Yb2CdS4 (Fd-3m, cubic); optB86b-vdW; formation enthalpy -1.4 eV per atom
dicalcium cuprate (Ca2CuO3) (Immm, orthorhombic); revPBE; formation enthalpy -2.0 eV per atom